First-principles data

compound & case & functional & remark & result \\
\hline
RuCp2 adsorbed on Al-terminated RuAl(100) precovered with 3.1 CH3CH(CH2)CH3 per nm² & supercell area of 1.61 nm² & rev-vdW-DF2 & this method missed its lab check on clean surfaces & surface binding energy of the adsorbate, Eb (negative if bound) -0.63 eV; ΔΔE_ads vs. clean surface (positive = weaker binding) -0.09 eV \\
Rh(100) with adsorbed cyclo-CH2CH2CH2CH2CH2CH2CHCH & - & rev-vdW-DF2 & this method missed its lab check & surface binding energy of the adsorbate, Eb (negative if bound) -1.87 eV; reaction energy of formation from gaseous CH4 and gaseous H2 4.99 eV \\
Si2Cl6* on Ni/Si-terminated NiSi(111) bearing 1.9 pre-adsorbed N,N′-dimethylacetamidinate (Me-amd) ligands per nm² & 1.54 nm² cell, Me-amd: N,N'-dimethylacetamidinate & RPBE//rev-vdW-DF2 & the same calculation in rev-vdW-DF2 missed its lab check on clean surfaces; the search may have missed a lower arrangement of the layer & surface binding energy of the adsorbate, Eb (negative if bound) 0.61 eV \\
HNMe2 adsorbed on GaN(0001), with three F for every four top Ga atoms & undissociated, 0.95 molecules/nm² & ωB97M-V//r²SCAN+rVV10 & not checked against measurements; the slab has an unscreened polarization field; a bond of the surface opens & adsorption energy, negative when adsorption is favourable -2.38 eV \\
SiH4 adsorbed on Si-terminated tetragonal MoSi2(112) precovered with 1.8 C6H6 per nm² & 1.65 nm² cell & r²SCAN+rVV10//rev-vdW-DF2 & the same calculation in rev-vdW-DF2 missed its lab check on clean surfaces & surface binding energy of the adsorbate, Eb (negative if bound) -0.29 eV \\
Mo(CO)6 adsorbed on bare β-Si3N4(0001) & coverage 0.67 per nm², intact & RPA+rSE@PBEsol//r²SCAN+rVV10 & not checked against measurements; the surface is metastable, as it has a lower form; at best metastable, as a reacted form is lower in r2SCAN+rVV10 & adsorption energy, negative when adsorption is favourable -4.88 eV \\
AlHI2 on Al-terminated NiAl(100) & - & optB88-vdW//rev-vdW-DF2 & the same calculation in rev-vdW-DF2 missed its lab check & surface binding energy of the adsorbate, Eb (negative if bound) -2.97 eV; formation energy (reference species: Al(s), HI(g), H2(g)) -4.60 eV \\
NH2 adsorbed on bare monoclinic WO3(001) & coverage 0.92 per nm², intact & HSE06-D3//r²SCAN+rVV10 & not checked against measurements & adsorption energy, negative when adsorption is favourable -1.12 eV \\